First-principles data

According to rev-vdW-DF2, the reaction Ru(EtCp)(dmpd)* → Ru(cyclo[C(CHCH3)CHCHCHCH])(dmpd)* + H* on Ru(0001) precovered with 7.5 O per nm² (1.59 nm² cell, dmpd: 2,4-dimethylpentadienyl) (remark: the barrier may be too high, as the path starts above the reactants' lowest state) has a carbon-hydrogen distance in the activated complex (bond being broken) of 1.65 Å, an imaginary frequency of the transition state (magnitude, rigid slab) of 813 cm^-1, a net charge on the adsorbate at the saddle point (Bader partitioning) of 0.25 e and a ZPE correction to the forward barrier of -0.21 eV.
According to rev-vdW-DF2, the reaction CH2CCH2* → CH2CCH* + H* on Ir(111) has a carbon-hydrogen distance in the activated complex (bond being broken) of 1.45 Å, an imaginary frequency of the transition state (magnitude, rigid slab) of 748 cm^-1, a net charge on the adsorbate at the saddle point (Bader partitioning) of -0.27 e and a ZPE correction to the forward barrier of -0.13 eV.
At the rev-vdW-DF2 level, the reaction Rh(hfac)* → Rh(CF3C(O)CC(CF3)O)* + H* on Rh(111) (hfac: hexafluoroacetylacetonate) shows a carbon-hydrogen distance in the activated complex (bond being broken) of 1.60 Å, an imaginary frequency of the transition state (magnitude, rigid slab) of 859 cm^-1, a net charge on the adsorbate at the saddle point (Bader partitioning) of -0.66 e and a ZPE correction to the forward barrier of -0.17 eV.
At the rev-vdW-DF2 level, the surface reaction CH$_2$CHCHC_ads → CHCHCHC_ads + H_ads on IrAl(110), Al/Ir termination shows a carbon-hydrogen distance in the activated complex (bond being broken) of 1.39 Å, an imaginary frequency of the transition state (magnitude, rigid slab) of 704 cm^-1, a net charge on the adsorbate at the saddle point (Bader partitioning) of -1.28 e and a ZPE correction to the forward barrier of -0.17 eV.
At the rev-vdW-DF2 level, the Langmuir–Hinshelwood step cyclo[CCCHCHCHCH](a) + O(a) → cyclo[CCCCHCHCH](a) + OH(a) over Mo(321) (remark: the barrier may be too low, as DFT didn't follow the whole path) shows a carbon-hydrogen distance in the activated complex (bond being broken) of 1.67 Å, a transition-state H–O distance for the bond being formed of 1.09 Å, an imaginary frequency of the transition state (magnitude, rigid slab) of 406 cm^-1, a net charge on the adsorbate at the saddle point (Bader partitioning) of -2.56 e and a ZPE correction to the forward barrier of -0.13 eV.
According to rev-vdW-DF2, the elementary step CH$_3$NC(CH$_3$)NCHO* + * → CH$_3$NC(CH$_3$)NCO* + H* on Cu(111) has a carbon-hydrogen distance in the activated complex (bond being broken) of 1.70 Å, an imaginary frequency of the transition state (magnitude, rigid slab) of 683 cm^-1, a net charge on the adsorbate at the saddle point (Bader partitioning) of -0.67 e and a ZPE correction to the forward barrier of -0.21 eV.
At the rev-vdW-DF2 level, the surface reaction CH$_2$C_ads → CHC_ads + H_ads on NiSi(111), Ni/Si termination shows a carbon-hydrogen distance in the activated complex (bond being broken) of 1.90 Å, an imaginary frequency of the transition state (magnitude, rigid slab) of 740 cm^-1, a net charge on the adsorbate at the saddle point (Bader partitioning) of -2.52 e and a ZPE correction to the forward barrier of -0.20 eV.
According to rev-vdW-DF2, the reaction Ni(dmap)2* + O* → Ni(CH3N(CH2)CH2CH(CH3)O)(dmap)* + OH* on Ni(111) (dmap: 1-dimethylamino-2-propoxide) has a carbon-hydrogen distance in the activated complex (bond being broken) of 1.51 Å, a transition-state H–O distance for the bond being formed of 1.19 Å, an imaginary frequency of the transition state (magnitude, rigid slab) of 1401 cm^-1, a net charge on the adsorbate at the saddle point (Bader partitioning) of -1.05 e and a ZPE correction to the forward barrier of -0.20 eV.
According to rev-vdW-DF2, the surface reaction CH$_3$CCHC(CH$_3$)O_ads → CH$_3$CCHC(CH$_2$)O_ads + H_ads on CoSi(100), Co/Si termination has a carbon-hydrogen distance in the activated complex (bond being broken) of 1.58 Å, an imaginary frequency of the transition state (magnitude, rigid slab) of 827 cm^-1, a net charge on the adsorbate at the saddle point (Bader partitioning) of -1.80 e and a ZPE correction to the forward barrier of -0.12 eV.
According to rev-vdW-DF2, the reaction Ti(CH3)2Cp2* → Ti(CH2)(CH3)Cp2* + H* on Si-terminated TiSi(210) (axes b < c < a) (remark: the barrier may be too low, as DFT didn't follow the whole path) has a carbon-hydrogen distance in the activated complex (bond being broken) of 1.77 Å, an imaginary frequency of the transition state (magnitude, rigid slab) of 798 cm^-1, a net charge on the adsorbate at the saddle point (Bader partitioning) of -0.65 e and a ZPE correction to the forward barrier of -0.19 eV.
According to rev-vdW-DF2, the surface reaction CpH(ads) → Cp(ads) + H(ads) on RhAl(110) with Al/Rh termination has a carbon-hydrogen distance in the activated complex (bond being broken) of 1.58 Å, an imaginary frequency of the transition state (magnitude, rigid slab) of 1195 cm^-1, a net charge on the adsorbate at the saddle point (Bader partitioning) of -0.66 e and a ZPE correction to the forward barrier of -0.18 eV.